{"formula": "Y6Ru4ZnCd", "sg": "P4/mmm", "case": "-2.25% uniaxial strain along [001], other dimensions held", "xc": "PET-MAD-S 1.6 (machine-learned potential)", "strain energy [meV per atom]": 3.909, "uniaxial normal stress (compression negative) [GPa]": -2.739}
{"formula": "Ti6P2O", "sg": "C2/m", "xc": "DFT (r2SCAN)", "lattice parameter a [Å]": 9.835, "unit-cell edge length b [Å]": 3.282, "unit-cell parameter c [Å]": 7.687, "theoretical density [g/cm^3]": 4.889, "mean nearest-neighbour distance [Å]": 2.270, "β angle of the conventional unit cell [degrees]": 91.23}
{"formula": "Pb2HfTiO6", "sg": "Fm-3m", "xc": "r²SCAN+rVV10", "conduction-band effective mass [m_0]": 0.84}
{"formula": "MnRh2SeO8", "sg": "P2/m", "xc": "MACE-MPA-0 (machine-learned potential)", "remark": "doubtful", "bulk modulus B [GPa]": 137}
{"formula": "silver tetrathioarsenate", "sg": "Pmn2_1", "case": "applied [100]–[010] shear of +2.25%", "xc": "DFT (PBEsol)", "remark": "doubtful: the gap is so narrow that the bands may be inverted", "direction-averaged hole mass m_h (harmonic mean) [m_0]": 0.201}
{"formula": "MnFe4Pt3", "sg": "Pm", "case": "-1% biaxial strain parallel to (001)", "xc": "SevenNet-0 (machine-learned potential)", "mean atomic volume [Å3/atom]": 13}
{"formula": "Ti6HfAl", "sg": "P-6m2", "xc": "hybrid DFT (HSE06)", "remark": "doubtful: it includes the strain energy of another functional's geometry", "formation energy from the elements [eV/atom]": -0.1}
{"formula": "CaMgNiGa2", "sg": "P4/mmm", "case": "at 1.5 GPa", "xc": "OFR2", "mean atomic volume [Å3/atom]": 19}